Simulation summary

sinoite (Si$_{2}$N$_{2}$O), substitutional aluminum impurity at the silicon site next to antisite oxygen on the nitrogen sublattice, charge +1, spin 1/2, about C1 symmetry, nucleus: Al with 2 O at 1.67 to 1.85 Å and 2 N at 1.78 to 1.90 Å, part of the defect, 1.9 Å from the atom with the most spin by DD-PBE0 on HSE06 geometries (remark: the isotropic part lacks core polarization) -> isotropic component of the aluminum-27 hyperfine interaction -27.8 MHz, ²⁷Al dipolar hyperfine coupling b (A$_{∥}$ = a$_{iso}$ + 2b) 0.73 MHz